Task: estimate the PBEsol + Boltzmann transport result for D1a WNi4 (remark: the same calculation in r2SCAN missed its lab check).
Answer: a-axis electron mean free path at 295 K, ρλ/ρ_ph 4.43 nm, phonon-limited electron mean free path at 295 K along the c axis, calculated as ρλ divided by the phonon-limited resistivity 4.70 nm, current-weighted electron mean free path along the a axis at 295 K 5.08 nm and current-weighted electron mean free path along the c axis at 295 K 5.25 nm